Simulation summary

MgCd4Hg3S8 (No. 156)
functional: r2SCAN+D3(BJ)
E_f: -0.74 eV per atom

TiZnB (No. 164)
functional: MACE-MPA-0 (machine-learned potential)
cell volume per atom: 12.6 A^3/atom

ordered In0.75Al0.25As (No. 156)
functional: GGA-PBEsol
wavenumber of the lowest-lying optical phonon at the Brillouin zone centre (negative if imaginary): 35.34 1/cm

CuIn4AlTe8 (No. 111)
functional: PBEsol+D3(BJ)
calculated energy gap: 0.36 eV